First-principles data

With r2SCAN+rVV10, we obtain for the reaction O-H* + CoCp(CO)2 → O-Co(CO)2* + CpH (CoCp(CO)2 = dicarbonyl(cyclopentadienyl)cobalt) at a full inhibitor layer of bis(dimethylamino)dimethylsilane (bound by SiMe2(NMe2)2 + H* → SiC4H12N* + C2H7N; 0.7 per nm²) on methylated a-SiO<sub>2</sub> representing SiOCH, with surface densities of 2.8 nm⁻² for Si-CH<sub>3</sub> and 1.4 nm⁻² for OH (1.45 nm² cell) (remark: one patch of a glass that a learned potential made; the slab may have a lower form) a Bader charge of the reacting O atom at the transition state of -1.42 e, a Bader charge of the reacting H atom at the transition state of 0.44 e, a Bader charge of the reacting Co atom at the transition state of 0.80 e and a Bader charge of the reacting C atom at the transition state of -0.17 e.